First-principles data

Within PET-OMAD-S (machine-learned potential), Pb3ZnSTe3 in R3m is found to have an elastic tensor component C11 of 31.44 GPa, an elastic tensor component C12 of 23.35 GPa, an elastic tensor component C13 of 20.95 GPa, an elastic tensor component C33 of 57.41 GPa and an elastic tensor component C44 of -3.08 GPa.
CsCO3 in R-3c was studied in DFT-LDA, where its elastic tensor component C11 equals 28.09 GPa, its elastic tensor component C12 equals 16.81 GPa, its elastic tensor component C13 equals 17.22 GPa, its elastic tensor component C33 equals 17.31 GPa and its elastic tensor component C44 equals 2.00 GPa.